Computed values

We ran GGA-PBEsol on Ga2ScAlP4 (space group I212121) and found that its Sc–neighbour distance averaged over the 4 closest atoms is 2.521 Å.

When In2Ga2ScAlN6 (space group P1) is calculated with LDA, the Sc–neighbour distance averaged over the 4 closest atoms is 2.064 Å.

We ran GGA-PBEsol on InGaSc2O6 (space group #8) and found that its Sc–neighbour distance averaged over the 4 closest atoms is 2.055 Å.

When GaSc2InN4 (space group #1) is calculated with GGA-PBE, the Sc–neighbour distance averaged over the 4 closest atoms is 2.103 Å.

We ran GGA-PBEsol on Sc2InAlO6 (space group Cm) and found that its Sc–neighbour distance averaged over the 4 closest atoms is 2.017 Å.

We ran GGA-PBEsol on Ga4Sc3AlP8 (space group #42) and found that its Sc–neighbour distance averaged over the 4 closest atoms is 2.529 Å.